Calculated properties

Task: estimate the DFT-PBEsol result for Zn3Li4 (I4/mmm).
Answer: enthalpy of formation -0.11 eV per atom

Q: What does PET-OMat-S (machine-learned potential) give for Cr7Ge (I4/mmm)?
A: The enthalpy of formation is 0.01 eV per atom.

Q: What does DD-r2SCANH give for Zn2PN3 (Cmc21) (+1.2% uniaxial strain along [100])?
A: The calculated smallest valence-to-conduction band gap at the same k-point is 5.481 eV.

Task: estimate the SOGGA11-X result for Al2Au2GeO6 (C2/m).
Answer: calculated smallest valence-to-conduction band gap at the same k-point 3.848 eV